We ran ωB97M-V//r2SCAN+rVV10 on the reaction O-H* + O-Hf(MeCp)2(OMe)* → (O)2Hf(MeCp)2* + MeOH (later ligand exchange; following O-H* + Hf(MeCp)2Me(OMe) → O-Hf(MeCp)2(OMe)* + CH4; the grafted Hf is bonded to one O of the surface) on hydroxylated monoclinic HfO₂(1̄11) surface with terminal and bridging OH densities of 2.3 and 2.3 nm⁻², respectively (lateral cell area of 1.31 nm²) (remark: r2SCAN+rVV10 missed its lab check on barriers; other bonds change too) and found that its reaction barrier is 1.52 eV, its reverse reaction barrier relative to the adsorbed product state is 0.00 eV and its overall energy barrier including desorption (largest rise from any state to a later one) is 2.07 eV.
We ran HSE06-D3(BJ)//r2SCAN+rVV10 with a ωB97M-V cluster correction on the reaction SiHCl3(g) → SiHCl2* + Cl* (dissociative adsorption) at the two atoms of one dimer (bare Si and bare Si) on Br-terminated Si(001)-(2×1) except at the reaction site (lateral cell area of 2.36 nm²) (remark: r2SCAN+rVV10 missed its lab check on barriers) and found that its Ea (relative to the adsorbed state) is 0.42 eV, its energy of the transition state above the separated reactants is -0.35 eV, its backward reaction barrier is 1.74 eV and its effective energy barrier (largest climb from any state to any later state on the path) is 0.42 eV.
We ran RPBE//r2SCAN+rVV10 on the reaction O-SiMe3* + MgCp2 → O-Mg(C5H5)* + Si(C5H5)Me3 (inhibitor's displacement; following O-H* + SiMe3(NMe2) → O-SiMe3* + HNMe2; the grafted Si is bonded to one O of the surface) on hydroxylated α-cristobalite SiO₂(101) with 4.9 single silanols per nm² (lateral cell area of 1.63 nm²) (remark: not checked against measurements) and found that its Ea (relative to the adsorbed state) is 2.75 eV, its energy of the transition state above the separated reactants is 3.33 eV, its reverse reaction barrier relative to the adsorbed product state is 2.59 eV and its overall energy barrier including desorption (largest rise from any state to a later one) is 3.33 eV.
We ran r2SCAN+rVV10 on the reaction Si-H* + aniline → Si-NHPh* + H2 on 4H-SiC(0001), with one H on each top Si atom (0.98 nm² cell) (remark: this method missed its lab check on barriers; on the hexagonally stacked one of this polytype's two terraces) and found that its activation energy Ea referenced to the adsorbed state is 2.05 eV and its saddle-point energy relative to the isolated reactants is 1.59 eV.
When the reaction O-Zr(NMe2)3* + O3 → O-Zr(NMe2)2(NMeCH2-OOOH)* (oxidant's insertion; following O-H* + Zr(NMe2)4 → O-Zr(NMe2)3* + HNMe2; the grafted Zr is bonded to two O of the surface) on hydroxylated monoclinic-phase ZrO₂ (1̄11), bridging OH site density 4.5 per nm² (lateral cell area of 1.33 nm²) is calculated with rev-vdW-DF2//r2SCAN+rVV10 (remark: not checked against measurements; a higher saddle may lie on the way; a lower path may exist; an electron probably moves on adsorption; one determinant describes ozone poorly; the surface has already gained unpaired spins), the Ea (relative to the adsorbed state) is 1.00 eV.
We ran ωB97M-V//r2SCAN+rVV10 on the reaction C3H9Si* + H2O → C3H10OSi + H* at a full inhibitor layer of (dimethylamino)trimethylsilane (bound by SiMe3(NMe2) + H* → SiC3H9* + C2H7N; 2.0 per nm²) on β-Si₃N₄(0001) slab carrying 6.0 OH and 6.0 NH surface groups per nm² (slab cell with a surface area of 1.50 nm²) (remark: r2SCAN+rVV10 missed its lab check on layers' densities and losses; the slab has a lower form) and found that its activation energy Ea referenced to the adsorbed state is 1.57 eV, its saddle-point energy relative to the isolated reactants is 1.17 eV, its energy of the adsorbed products relative to the separated reactants is -0.19 eV, its E(separated products) − E(separated reactants) is 0.64 eV and its by-product desorption energy is 0.83 eV.
We ran r2SCAN+rVV10 on the reaction W(CO)6 → W(CO)5* + CO* (dissociative adsorption) on adsorbate-free Cu(111) (lateral cell area of 0.88 nm²) (remark: this method missed its lab check on barriers; a barrierless path may exist) and found that its Ea (relative to the adsorbed state) is 0.01 eV, its energy of the transition state above the separated reactants is -0.51 eV, its backward reaction barrier is 1.31 eV and its effective energy barrier (largest climb from any state to any later state on the path) is 0.01 eV.
When the reaction H* + H* → H2(g) (recombinative desorption) at the two atoms of one dimer (Si-H and Ge-H) on otherwise bare Si₀.₅Ge₀.₅(001)-2×1 surface, biaxially strained by −2.0% to match the in-plane lattice of Si (lateral cell area of 2.36 nm²) is calculated with r2SCAN+rVV10 (remark: this method missed its lab check on barriers; a higher saddle may lie on the way; one random arrangement of the alloy; other bonds change too; the reference surface relaxed to a lower form; the surface rearranged as it relaxed), the reaction barrier is 2.09 eV and the reverse reaction barrier relative to the adsorbed product state is 0.49 eV.
When the reaction PH2* → PH* + H* (decomposition of an adsorbed fragment; the group's H moves to a surface Ge atom that is bonded to its site, and its P atom bonds to a surface Ge atom that is bonded to its site) at neighbouring atoms of two dimers in one row (Ge-PH2 and Ge-H) on otherwise clean Ge(001)-2×1 (2.56 nm² cell) is calculated with r2SCAN+rVV10 (remark: this method missed its lab check on barriers), the reaction barrier is 0.83 eV and the backward reaction barrier is 0.90 eV.
When the reaction Mo(C6H6)2 → Mo(C6H6)* + C6H6 on AlN(0001) slab in which three of every four top aluminum atoms carry NH₂ and the fourth carries NH₃ (slab cell with a surface area of 1.00 nm²) is calculated with HSE06-D3(BJ)//r2SCAN+rVV10 (remark: r2SCAN+rVV10 missed its lab check on barriers; a lower path may exist; from a constrained structure, not a true saddle; the polar slab has an unscreened field), the activation energy Ea referenced to the adsorbed state is 2.36 eV.
We ran RPBE//r2SCAN+rVV10 on the etch step *MoF4 + *F → MoF5(g) (the Mo is an adatom, and takes F from the terrace) on F-covered Mo(110) (3.6 F atoms per nm² on the terrace) (A = 1.12 nm² per surface cell) (remark: not checked against measurements; a higher saddle may lie on the way) and found that its activation energy Ea is 0.75 eV and its activation energy of the reverse reaction, measured from the adsorbed products is 0.21 eV.
When the reaction triazole → C2H3N3* (with its ring open; triazole = 1,2,4-triazole) on bare W(110) (1.13 nm² cell) is calculated with RPBE//r2SCAN+rVV10 (remark: r2SCAN+rVV10 missed its lab check on barriers), the activation energy Ea referenced to the adsorbed state is 0.36 eV and the saddle-point energy relative to the isolated reactants is -0.47 eV.
When the reaction O-H* + SiMe3(NMe2) → O-SiMe3* + HNMe2 (first ligand exchange) on amorphous InGaZnO₄ with 6.9 OH groups per square nanometer (lateral cell area of 1.16 nm²) is calculated with rev-vdW-DF2//r2SCAN+rVV10 (remark: r2SCAN+rVV10 missed its lab check on barriers; one patch of a glass that a learned potential made), the Ea (relative to the adsorbed state) is 0.50 eV, the energy of the transition state above the separated reactants is -0.39 eV, the reverse reaction barrier relative to the adsorbed product state is 0.92 eV and the overall energy barrier including desorption (largest rise from any state to a later one) is 0.60 eV.
When the reaction MoOCl4 → MoOCl3* + Cl* (dissociative adsorption) on adsorbate-free Co(0001) (lateral cell area of 0.84 nm²) is calculated with r2SCAN+rVV10 (remark: this method missed its lab check on barriers; a lower path may exist), the Ea (relative to the adsorbed state) is 0.12 eV, the energy of the transition state above the separated reactants is -4.21 eV, the backward reaction barrier is 0.29 eV and the effective energy barrier (largest climb from any state to any later state on the path) is 0.12 eV.